Compound & Case & experiment & Method & Computed energy gap [eV] \\
\hline
L12 trinickel silicide & [110]–[001] shear strain: +4.5% & unstrained Ni3Si (Pm-3m): band gap 0 eV (metallic, no gap) & optB86b-vdW & 0.00 \\